According to PBEsol on HSE06 geometries, a Si substitutional on Zr paired with a Cl substitutional on O (Si_{Zr}–Cl_{O}) in monoclinic zirconia (charge 0, spin 1/2, on the O site with 3 Zr at a mean 2.09 Å, about C1 symmetry, nucleus: Zr with 6 O at 2.11 to 2.30 Å and 1 Cl at 2.54 Å, with the most spin) (remark: hardly checked against measurements for such a metal; this charge is never the stable one; much of the isotropic part may be the PAW potential's error; the isotropic part is numerically unsure by about 3 MHz; the orbital term is left out, and may be large; the isotropic part lacks core polarization) has an a_iso(⁹¹Zr) of 34.0 MHz. According to HSE, a Si substitutional on Hf paired with a Ga substitutional on Hf (Si_{Hf}–Ga_{Hf}) in HZO in Pc, No. 7 (polar orthorhombic phase, Hf and Zr in alternate (001) planes, charge 0, spin 1/2, about C1 symmetry, nucleus: Zr with 7 O at 2.04 to 2.33 Å, 3.45 Å from the atom with the most spin) (remark: a lower, rearranged state exists; the isotropic part is numerically unsure by about 3 MHz; the isotropic part lacks core polarization) has an a_iso(⁹¹Zr) of 4.00 MHz.